Simulation summary

Ba<sub>3</sub>Ti<sub>3</sub>O<sub>8</sub> [C2/m] / r2SCAN / bandwidth of hyperbolic dispersion: 0.23 eV / C*<sub>ab</sub>: 8 / L* colour parameter: 48 / a*: -5 / b* value: 7 / minimum ħω_p over polarizations: 1.31 eV
Fe<sub>6</sub>IrSi [P4/mmm] / r2SCAN / bandwidth of hyperbolic dispersion: 0.00 eV / C*<sub>ab</sub>: 4 / L* colour parameter: 81 / a*: 1 / b* value: 4 / minimum ħω_p over polarizations: 4.84 eV
Nb<sub>5</sub>Si<sub>4</sub> [P4<sub>1</sub>2<sub>1</sub>2] / r2SCAN / bandwidth of hyperbolic dispersion: 0.00 eV / C*<sub>ab</sub>: 4 / L* colour parameter: 75 / a*: 1 / b* value: 4 / minimum ħω_p over polarizations: 2.12 eV
Y<sub>4</sub>Ni<sub>2</sub>GaGe<sub>4</sub> [C2/m] / r2SCAN / bandwidth of hyperbolic dispersion: 0.00 eV / C*<sub>ab</sub>: 4 / L* colour parameter: 77 / a*: -1 / b* value: 4 / minimum ħω_p over polarizations: 2.07 eV